DFT results

When an O vacancy with added F near the interface of SiO2 on the polar faces of 4H-SiC (model 3) (depth 0.8 Å from interface 1 into amorphous SiO$_2$, 4H-SiC Si face (0001)) is calculated with DFT (r2SCAN) (remark: one site in one model; its depth differs with its charge; not checked against measurements), the energy gain on capture of a free F atom (positive if bound) without change of the charge state +1 is 6.97 eV and the binding energy relative to an isolated F atom (positive if bound) with the Fermi level at the 4H-SiC valence band maximum is 5.58 eV.